DFT results

r²SCAN run on orthorhombic AlFeMn2 (No. 47) finished: bare Drude plasma energy = 2.36 eV, smallest principal value of unscreened ħω_p = 1.31 eV, lowest plasmon frequency = 17.96 eV, plasmonic figure of merit −ε′/ε″ at 633 nm = 0.09, solar absorptance α_s (opaque) = 41 %, visible light transmittance of a 10 nm film = 22 %
r²SCAN run on cubic Al6Hf6N (No. 227) finished: bare Drude plasma energy = 2.42 eV, lowest plasmon frequency = 16.35 eV, solar absorptance α_s (opaque) = 45 %, visible light transmittance of a 10 nm film = 21 %, mean imaginary dielectric constant ε₂ due to interband transitions at wavelengths of 800 to 2500 nm = 37